Computed values

Crystal & Symmetry & System & Theory & Remark & WF [eV] \\
\hline
TiNb3Ru6Al2 & P-3m1 & (10-10) surface, 7.5 Å film & r2SCAN & - & 3.96 \\
RhCo & P-6m2 & (11-20) surface, 7.9 Å film & PBEsol & - & 4.53 \\
α-gadolinium dicarbide & - & (110) surface, 7.8 Å film & r²SCAN+rVV10 & not the ground state & 2.62 \\
rhombohedral Sn3SiGeC3 & R3m & (11-20) surface, 3.6 Å film & PW91 & - & 4.35 \\
NiCu2 & Immm & (100) surface, 6.2 Å film & r2SCAN & - & 4.51 \\
orthorhombic ordered NiGe0.5Si0.5 & Pmn21 & (100) surface, 6.8 Å film & PBE & - & 4.61 \\
β-CoGa & - & (110) surface, 8.1 Å film & MS2 & - & 4.90 \\
tetragonal RuAl2 & I4/mmm & (100) surface, 6.2 Å film & HSE06 & - & 4.32 \\